Computed values

Formula	Symmetry	Case	Theory	Workfunction [eV]
L12 Ni₃Ge(111) surface	-	4.1 Å film	PBEsol	4.98
Hf₂S₃(010) surface	C2/m, #12	15.9 Å film	HSE06	3.90
CrAl₄	-	film with its surfaces parallel to the (101) planes, about 12 Å thick ({215} on the underlying tetragonal axes), with Au for the outermost Al	vdW-DF-cx	4.68
Ta₃Ag₂	-	film with its surfaces parallel to the (110) planes, about 7 Å thick, with Cu for the outermost Ag	HSE12s	4.48